{"compound": "electron-induced fragmentation of a free TiCl3(O2CH) molecule into TiCl3 + O2CH⁺ + 2e⁻ with the ion in a rearranged structure", "method": "CCSD(T)//ωB97X-D3(BJ)", "remark": "not checked against measurements; some of this molecule's thresholds have a large triples correction", "thermochemical reaction threshold ΔE(0 K) [eV]": 11.74}